Computed values

* hexagonal GaN, Pd on the Ga site, charge +1, spin 1, about C3v symmetry, nucleus: Ga with 4 N at 1.93 to 1.94 Å, 3.24 Å from the atom with the most spin, mean of 6 alike: DD-PBE0 on HSE06 geometries (remark: the isotropic part lacks core polarization) isotropic ⁶⁹Ga hyperfine coupling a -13.0 MHz, axial ⁶⁹Ga hyperfine coupling b (A∥ = a + 2b) 1.37 MHz
* beta-Ga$_{2}$O$_{3}$ (C2/m, #12), F–Zn defect pair ($\mathrm{F_{O}}$–$\mathrm{Zn_{Ga}}$), charge +1, spin 1/2, on the Ga site with 4 O at a mean 1.84 Å and the O site with 3 Ga at a mean 1.91 Å, about C1 symmetry, nucleus: Ga with 6 O at 1.92 to 2.07 Å, 2.03 Å from the atom with the most spin: HSE (remark: the isotropic part lacks core polarization) isotropic ⁶⁹Ga hyperfine coupling a -46.0 MHz, axial ⁶⁹Ga hyperfine coupling b (A∥ = a + 2b) -0.13 MHz
* ZB GaAs, As–Sn defect pair ($\mathrm{As_{Ga}}$–$\mathrm{Sn_{Ga}}$), charge 0, spin 1/2, about Cs symmetry, nucleus: Ga with 4 As at 2.45 to 2.46 Å, 8.1 Å from the atom with the most spin, mean of 2 alike: DD-PBE0 on HSE06 geometries (remark: the isotropic part lacks core polarization) isotropic ⁶⁹Ga hyperfine coupling a 53.2 MHz, axial ⁶⁹Ga hyperfine coupling b (A∥ = a + 2b) 0.83 MHz